Calculated properties

- Co₈Ta (I4/mmm, #139): HSE06 (remark: doubtful: it includes the strain energy of another functional's geometry) formation energy -0.07 eV/atom
- PtIrSnO₆ (Cm, #8): r2SCAN+D3(BJ) formation energy -0.97 eV/atom
- NiPO₄ (nickel(III) phosphate) (I4₁md, #109): TPSS (remark: doubtful: it includes the strain energy of another functional's geometry) formation energy -1.33 eV/atom
- CuAgLa₂ (Pmn2₁, #31): BLYP (remark: doubtful: it includes the strain energy of another functional's geometry) formation energy -0.24 eV/atom
- MnTa₂ (I4/mmm, #139): MACE-MPA-0 (machine-learned potential) formation energy -0.20 eV/atom
- CoCrP2 (P21/m): r2SCAN formation energy -0.48 eV/atom
- Pd₃B (P6₃22, #182): LDA (remark: doubtful: it includes the strain energy of another functional's geometry) formation energy -0.23 eV/atom
- Rh₂RuTa (Cmcm, #63): PBEsol formation energy -0.46 eV/atom
- IrSbTe (Pca2₁, #29): PBEsol (remark: doubtful: two programs disagree under PBEsol) formation energy -0.44 eV/atom
- In₂Pd (Fddd, #70): vdW-DF-cx (remark: doubtful: it includes the strain energy of another functional's geometry) formation energy -0.38 eV/atom
- WNbVCrC3 (Pm): HSE06 formation energy -0.10 eV/atom
- Rh₂Ta (Pnma, #62): HSE06 (remark: doubtful: it includes the strain energy of another functional's geometry) formation energy -0.79 eV/atom